Simulation summary

DFT-HSE06 run on Mg2ZrTiO6 [R3], +1% biaxial strain in the (11-20) plane finished: strong-absorption onset (α = 10 μm⁻¹) = 5.428 eV, reflectivity at 589 nm = 11.70 %, index of refraction at 589 nm = 2.039, imaginary refractive index (589 nm) = 0.000, index of refraction at 193 nm = 2.192, imaginary refractive index (193 nm) = 0.888
DFT-HSE06 run on Hf2N2Se [No. 164] finished: strong-absorption onset (α = 10 μm⁻¹) = 3.552 eV, reflectivity at 589 nm = 24.15 %, index of refraction at 589 nm = 2.932, imaginary refractive index (589 nm) = 0.000, index of refraction at 193 nm = 2.540, imaginary refractive index (193 nm) = 1.998
mBJ run on ordered AlP0.4As0.6 [No. 119], at 2 GPa finished: strong-absorption onset (α = 10 μm⁻¹) = 3.844 eV, reflectivity at 589 nm = 24.13 %, index of refraction at 589 nm = 2.931, imaginary refractive index (589 nm) = 0.000, index of refraction at 193 nm = 1.658, imaginary refractive index (193 nm) = 2.951
WC run on Zn2Cd2SSe3 [No. 113], on the lattice of Mg2Zn2SSe3 finished: strong-absorption onset (α = 10 μm⁻¹) = 2.632 eV, reflectivity at 589 nm = 24.20 %, index of refraction at 589 nm = 2.909, imaginary refractive index (589 nm) = 0.266, index of refraction at 193 nm = 1.959, imaginary refractive index (193 nm) = 1.837
HSEsol run on K2SnBr6 [No. 87] finished: strong-absorption onset (α = 10 μm⁻¹) = 3.516 eV, reflectivity at 589 nm = 9.889 %, index of refraction at 589 nm = 1.917, imaginary refractive index (589 nm) = 0.000, index of refraction at 193 nm = 2.466, imaginary refractive index (193 nm) = 0.917
HSE06+D3 run on ScSeCl [No. 59] finished: strong-absorption onset (α = 10 μm⁻¹) = 3.485 eV, reflectivity at 589 nm = 17.39 %, index of refraction at 589 nm = 2.430, imaginary refractive index (589 nm) = 0.000, index of refraction at 193 nm = 2.135, imaginary refractive index (193 nm) = 1.097
r²SCANh run on Au2HgSiS3Se [No. 8] finished: strong-absorption onset (α = 10 μm⁻¹) = 2.860 eV, reflectivity at 589 nm = 25.09 %, index of refraction at 589 nm = 3.006, imaginary refractive index (589 nm) = 0.058, index of refraction at 193 nm = 2.071, imaginary refractive index (193 nm) = 1.643
DFT-HSE06 run on SiC2N4 [No. 224], +3.6% biaxial strain in the (111) plane finished: strong-absorption onset (α = 10 μm⁻¹) = 5.725 eV, reflectivity at 589 nm = 5.550 %, index of refraction at 589 nm = 1.616, imaginary refractive index (589 nm) = 0.000, index of refraction at 193 nm = 2.265, imaginary refractive index (193 nm) = 1.145